* the reaction Al(CH3CH(CH2)CH3)3F* → Al(CH3CH(CH2)CH3)3* + F* on Al-terminated γ-TiAl(110): optB88-vdW//rev-vdW-DF2 (remark: the same calculation in rev-vdW-DF2 missed its lab check; only an estimate, as no saddle converged) energy barrier for the surface reaction from the adsorbed initial state 1.08 eV
* gallium phosphide GaP, Zn on the Ga site (ZnGa), charge state -1, free-carrier scattering neglected, defect concentration 1 × 10²⁰ cm⁻³: HSE06 (partly with r²SCAN force constants) + T-matrix and Boltzmann transport (remark: the same calculation in r2SCAN missed its lab check on dopants that give free carriers; the defect's scattering is probably a little low) defect contribution to the mean phonon scattering rate at 0.5 THz 0.0013 ns⁻¹, defect contribution to the mean phonon scattering rate at 1 THz 0.022 ns⁻¹, defect contribution to the mean phonon scattering rate at 1.5 THz 0.13 ns⁻¹, defect contribution to the mean phonon scattering rate at 2 THz 0.68 ns⁻¹, defect contribution to the mean phonon scattering rate at 3 THz 13 ns⁻¹
* CO* decomposition to C* and O* over carbon-covered Mo(110) (8.9 C adatoms per nm²), A = 1.12 nm²: harmonic transition-state theory on RPBE//rev-vdW-DF2 (remark: the surface itself rearranges; the layer rearranges into a higher form than its reference, and a lower one may exist; the layer has a lower arrangement that the search missed; may include a further rebuilding of the surface) decadic logarithm of the forward rate coefficient in s⁻¹ at 200 °C 5.1, decadic logarithm of the forward rate coefficient in s⁻¹ at 300 °C 6.5, decadic logarithm of the forward rate coefficient in s⁻¹ at 400 °C 7.4, log10 k_b (s⁻¹ per site, unit coverages) at 300 °C -6.2
* amorphous InGaZnO_x (In/Ga/Zn molar ratio 4/2/3), O atom (bonded to 3 In and 1 Zn; 3.98 Å from the defect) at interstitial H (charge -1; as a hydroxyl; nearest metals Zn at 2.6 Å, In at 2.6 Å, In at 2.7 Å, Ga at 2.8 Å and Ga at 3.1 Å): HSE06 on r²SCAN geometries (remark: such values missed their lab check; a learned potential made the glass; it may ionize in a larger cell; metals trap two of the electrons, and in HSE06 such forms are almost never as stable as charge +1) ¹⁷O C_Q -1.87 MHz
* amorphous InGaZnO_x (In/Ga/Zn molar ratio 2/3/1), O atom (neighbours Ga at 1.82 Å (which has 3 O), Zn at 1.97 Å (4 O), In at 2.26 Å (6 O); 1.74 Å from the defect) at an O vacancy (charge 0; the missing O was bonded to 1 In, 1 Ga and 1 Zn; nearest metals Ga at 1.4 Å, Zn at 2.0 Å, In at 2.0 Å, In at 3.3 Å and Zn at 3.4 Å): LAK ΔSCF on r²SCAN geometries (remark: not checked against measurements; a learned potential made the glass) O 1s BE shift vs. mean O BE of the defect-free film -0.65 eV
* gas-phase dissociative ionization e⁻ + ZrEtCl → ZrEt⁺ (rearranged) + Cl + 2 e⁻: r²SCAN-D4//ωB97X-D3(BJ) (remark: not checked against measurements; a ground state's spin is unsure) thermochemical reaction threshold ΔE(0 K) 11.18 eV
* cubic perovskite SrNbO3 [Pm-3m, cubic], r²SCAN geometry: HSE06 ρ₀λ figure of merit in the constant-mean-free-path approximation 14.8 ×10⁻¹⁶ Ω m²
* Si-Si bond breaking by HO2⁻ in water via the O-O-preserving pathway for silicon modeled as a Si(SiH3)2(OH)-SiH3 cluster, 3 additional explicit water molecules, 1 M etchant, associative mechanism: PBE0-D3(BJ)/SMD//B3LYP-D4 (remark: this method missed its lab check) ΔG‡(25 °C, largest rise from reactants or any earlier minimum) 61.8 kJ mol⁻¹, log10 of the pseudo-first-order Eyring rate constant per bond in s⁻¹ at 25 °C and 1 mol/L etchant 2.0